With DFT (r2SCAN), we obtain for an O atom (bonded to 1 In and 2 Ga; 3.86 Å from the defect) at an O vacancy holding one H (charge -1; as H on metal; the missing O was bonded to 3 In and 1 Ga; nearest metals In at 2.1 Å, In at 2.3 Å, Ga at 2.4 Å, In at 2.6 Å and Ga at 3.7 Å) in amorphous InGaZnO4 (remark: such values missed their lab check; a learned potential made the glass; metals trap two of the electrons, and in HSE06 such forms are almost never as stable as charge +1) an oxygen-17 quadrupolar coupling C_Q of 5.32 MHz and an asymmetry parameter of the nuclear quadrupole interaction of 0.33.